Simulation summary

Calculations on intermetallic HfV2Al4 (I4/mmm) with PET-OMAD-S (machine-learned potential) (remark: without LO-TO splitting) yield a highest phonon wavenumber at q = 0 (without LO–TO splitting) of 402 cm⁻¹.

Calculations on Ba4PI4Br (C2/m) (-1.6% equibiaxial strain in (100)) with r²SCAN (remark: without LO-TO splitting) yield a highest phonon wavenumber at q = 0 (without LO–TO splitting) of 202 cm⁻¹.